Calculated properties

Formula & Symmetry & System & Functional & Longest distance from N to its first shell of neighbours [Å] & Change in volume [%] \\
\hline
C28H16N2 & C2/c, #15 & pressure: 3 GPa & rVV10 & 1.347 & -12.57 \\